DFT results

At the DFT-PBEsol level, TiNbMo2(110) [Fm-3m] (film thickness 8.9 Å) shows a calculated bandgap of 0.0 eV.
At the DFT (r2SCAN) level, ScBiSb2S6 [Cm] (remark: doubtful: it includes the strain energy of another functional's geometry) shows a mixing enthalpy with respect to C2/m BiSbS3 and C2/m ScSbS3 of 10.43 meV per atom.